crystal; case; theory; remark; shortest lattice constant [Å]; middle lattice constant [Å]; longest lattice constant [Å]; volume per formula unit [Å³]; largest displacement from an ideal site [Å]
bismuth-doped TiO₂ anatase with interstitial hydrogen (1 Bi in place of Ti and 1 H_int in 16 formula units); most stable of the arrangements considered, mechanically free, symmetry Pm; r²SCAN+rVV10; not checked against measurements; 3.778; 3.802; 9.887; 35.50; 0.61